DFT results

Task: estimate the DFT-r2SCAN result for tetragonal Ba1 Bi1 F6 (#132).
Answer: average atomic basin volume of barium from Bader analysis 25.2 Å3, average atomic basin volume of bismuth from Bader analysis 14.6 Å3 and average atomic basin volume of fluorine from Bader analysis 17.2 Å3

Q: What does DFT-r2SCAN give for CsTaN2 (I-42d)?
A: The average atomic basin volume of cesium from Bader analysis is 33.7 Å3, the average atomic basin volume of tantalum from Bader analysis is 12.3 Å3 and the average atomic basin volume of nitrogen from Bader analysis is 19.6 Å3.

Q: What does DFT-r2SCAN give for rhombohedral Hf6 O1 (#148)?
A: The average atomic basin volume of hafnium from Bader analysis is 21.0 Å3 and the average atomic basin volume of oxygen from Bader analysis is 10.1 Å3.

Task: estimate the r²SCAN+U result for rhombohedral Cs2 Mo1 O12 U3 (#166).
Answer: average atomic basin volume of cesium from Bader analysis 40.7 Å3, average atomic basin volume of uranium from Bader analysis 14.3 Å3, average atomic basin volume of molybdenum from Bader analysis 10.4 Å3 and average atomic basin volume of oxygen from Bader analysis 16.3 Å3

Q: What does DFT-r2SCAN give for monoclinic I2 O6 Zn1 (#4)?
A: The average atomic basin volume of zinc from Bader analysis is 8.8 Å3, the average atomic basin volume of iodine from Bader analysis is 16.5 Å3 and the average atomic basin volume of oxygen from Bader analysis is 15.3 Å3.

Task: estimate the DFT-r2SCAN result for orthorhombic Au1 Ga1 Mg1 Pd1 (#47).
Answer: average atomic basin volume of magnesium from Bader analysis 5.3 Å3, average atomic basin volume of palladium from Bader analysis 20.5 Å3, average atomic basin volume of gold from Bader analysis 23.5 Å3 and average atomic basin volume of gallium from Bader analysis 14.2 Å3

Q: What does DFT-r2SCAN give for orthorhombic In4 La1 Pd1 (#63)?
A: The average atomic basin volume of lanthanum from Bader analysis is 24.4 Å3, the average atomic basin volume of palladium from Bader analysis is 22.0 Å3 and the average atomic basin volume of indium from Bader analysis is 24.6 Å3.

Task: estimate the DFT-r2SCAN result for Y2RhAgC (P4/mmm).
Answer: average atomic basin volume of yttrium from Bader analysis 15.6 Å3, average atomic basin volume of rhodium from Bader analysis 23.4 Å3, average atomic basin volume of silver from Bader analysis 29.2 Å3 and average atomic basin volume of carbon from Bader analysis 12.7 Å3

Task: estimate the DFT-r2SCAN result for hexagonal Ga1 Pt2 (#194).
Answer: average atomic basin volume of platinum from Bader analysis 17.4 Å3 and average atomic basin volume of gallium from Bader analysis 10.2 Å3

Task: estimate the DFT-r2SCAN result for cubic Ba1 Fe1 Ga3 (#221).
Answer: average atomic basin volume of barium from Bader analysis 26.0 Å3, average atomic basin volume of iron from Bader analysis 14.9 Å3 and average atomic basin volume of gallium from Bader analysis 21.8 Å3

Q: What does r²SCAN+rVV10 give for tetragonal Ba4 Bi3 K1 O1 (#140)?
A: The average atomic basin volume of potassium from Bader analysis is 23.2 Å3, the average atomic basin volume of barium from Bader analysis is 31.0 Å3, the average atomic basin volume of bismuth from Bader analysis is 56.9 Å3 and the average atomic basin volume of oxygen from Bader analysis is 19.4 Å3.

Task: estimate the r²SCAN+rVV10 result for trigonal ordered LiI0.5Br0.5 (#156).
Answer: average atomic basin volume of lithium from Bader analysis 4.0 Å3, average atomic basin volume of iodine from Bader analysis 56.0 Å3 and average atomic basin volume of bromine from Bader analysis 47.8 Å3

Task: estimate the DFT-r2SCAN result for monoclinic Ag3 Sb1 Se3 (#14).
Answer: average atomic basin volume of silver from Bader analysis 20.7 Å3, average atomic basin volume of antimony from Bader analysis 26.7 Å3 and average atomic basin volume of selenium from Bader analysis 27.9 Å3

Task: estimate the DFT-r2SCAN result for monoclinic Ga1 Mn1 V3 (#12).
Answer: average atomic basin volume of vanadium from Bader analysis 12.4 Å3, average atomic basin volume of manganese from Bader analysis 14.5 Å3 and average atomic basin volume of gallium from Bader analysis 16.8 Å3

Q: What does r²SCAN+rVV10 give for triclinic Nb1 P2 Se6 (#1)?
A: The average atomic basin volume of niobium from Bader analysis is 14.6 Å3, the average atomic basin volume of phosphorus from Bader analysis is 15.0 Å3 and the average atomic basin volume of selenium from Bader analysis is 31.1 Å3.

Q: What does r²SCAN+U give for orthorhombic Cs1 Mn1 O4 P1 (#33)?
A: The average atomic basin volume of cesium from Bader analysis is 36.2 Å3, the average atomic basin volume of manganese from Bader analysis is 12.5 Å3, the average atomic basin volume of phosphorus from Bader analysis is 2.8 Å3 and the average atomic basin volume of oxygen from Bader analysis is 17.4 Å3.

Q: What does DFT-r2SCAN give for rhombohedral In4 S8 Sn1 (#160)?
A: The average atomic basin volume of indium from Bader analysis is 16.3 Å3, the average atomic basin volume of tin from Bader analysis is 14.8 Å3 and the average atomic basin volume of sulfur from Bader analysis is 28.7 Å3.

Q: What does DFT-r2SCAN give for tetragonal H1 La1 Mg1 Si1 (#129)?
A: The average atomic basin volume of lanthanum from Bader analysis is 22.1 Å3, the average atomic basin volume of magnesium from Bader analysis is 6.7 Å3, the average atomic basin volume of silicon from Bader analysis is 37.9 Å3 and the average atomic basin volume of hydrogen from Bader analysis is 8.2 Å3.

Q: What does DFT-r2SCAN give for HfTi5C4 (C2/m)?
A: The average atomic basin volume of hafnium from Bader analysis is 10.6 Å3, the average atomic basin volume of titanium from Bader analysis is 12.1 Å3 and the average atomic basin volume of carbon from Bader analysis is 13.9 Å3.

Q: What does DFT-r2SCAN give for cubic Mo1 Rh1 Zr2 (#225)?
A: The average atomic basin volume of zirconium from Bader analysis is 13.9 Å3, the average atomic basin volume of molybdenum from Bader analysis is 21.2 Å3 and the average atomic basin volume of rhodium from Bader analysis is 22.3 Å3.

Task: estimate the DFT-r2SCAN result for orthorhombic Ba3 Pt3 Sn1 (#63).
Answer: average atomic basin volume of barium from Bader analysis 27.8 Å3, average atomic basin volume of platinum from Bader analysis 29.3 Å3 and average atomic basin volume of tin from Bader analysis 29.0 Å3

Q: What does DFT-r2SCAN give for orthorhombic Fe1 Sc6 (#62)?
A: The average atomic basin volume of scandium from Bader analysis is 19.6 Å3 and the average atomic basin volume of iron from Bader analysis is 38.2 Å3.

Q: What does r²SCAN+rVV10 give for triclinic Ag1 Cl8 Li2 Os1 (#2)?
A: The average atomic basin volume of lithium from Bader analysis is 3.8 Å3, the average atomic basin volume of silver from Bader analysis is 19.4 Å3, the average atomic basin volume of osmium from Bader analysis is 13.1 Å3 and the average atomic basin volume of chlorine from Bader analysis is 28.6 Å3.

Q: What does r²SCAN+rVV10 give for monoclinic Bi1 Br5 Cs1 Cu1 (#15)?
A: The average atomic basin volume of cesium from Bader analysis is 39.1 Å3, the average atomic basin volume of bismuth from Bader analysis is 22.7 Å3, the average atomic basin volume of copper from Bader analysis is 16.1 Å3 and the average atomic basin volume of bromine from Bader analysis is 39.6 Å3.